Within hybrid DFT (HSE06), tetragonal Hf$_2$Co$_2$Au(101) surface [P4/mbm, tetragonal] (t$_{film}$ = 10.2 Å) (remark: doubtful: it includes the strain energy of another functional's geometry) is found to have a surface energy γ of 2.13 J/m².
The (110) surface of L10 CoNi [P4/mmm] (3.4 Å film) was studied in SevenNet-l3i5 (machine-learned potential), where its surface energy γ equals 2.05 J/m².